compound & symmetry & system & theory & remark & result \\
\hline
Zr4PdAg & P4/mmm, no. 123 & (101)-oriented surface, 12.6 Å film & vdW-DF & doubtful: it includes the strain energy of another functional's geometry & surface energy 1.78 J/m2 \\
ReTe2 & - & neutral v_Te (site 3 of 4) in a sheet, 36-atom cell & DFT (LDA) & - & ionization energy 4.66 eV \\
V7Ru & Im-3m & neutral Ru vacancy, 32-atom cell, Ru-rich & SCAN & doubtful: it includes the strain energy of another functional's geometry & defect formation energy 4.78 eV \\
La3Pt2In3 & P-62m, no. 189 & (10-10)-oriented surface, 13.5 Å film & optPBE-vdW & - & work function 3.16 eV \\